First-principles data

At the rev-vdW-DF2 level, Al(C2H5)3 adsorbed on Al/Rh-terminated RhAl(110) shows a minimum bond length from adsorbed-species aluminum to surface rhodium of 2.57 Å, a minimum Al(ads)-Al(surf) bond distance of 2.82 Å, a minimum bond length from adsorbed-species carbon to surface rhodium of 2.25 Å, a max. Al-C bond length (adsorbate) of 2.44 Å and a longest intra-adsorbate C-C bond length of 1.54 Å.
According to rev-vdW-DF2, Al(CH3)3 adsorbed on the Rh (211) facet (remark: some starts fell apart, so it may be short-lived) has a minimum bond length from adsorbed-species aluminum to surface rhodium of 2.41 Å, a minimum bond length from adsorbed-species carbon to surface rhodium of 2.20 Å, a minimum bond length from adsorbed-species hydrogen to surface rhodium of 1.97 Å and a max. Al-C bond length (adsorbate) of 2.27 Å.